Calculations on AsS in C2/m with HSE06 yield a computed least direct gap of 1.07 eV and a computed band gap with spin-orbit coupling of 0.90 eV. Measurements on AsS (α-realgar, P21/c) find a band gap of 2.4 eV.
With r2SCAN, we obtain for TlRhS$_2$O$_8$ in C2/m a computed least direct gap of 1.81 eV and a computed band gap with spin-orbit coupling of 1.74 eV.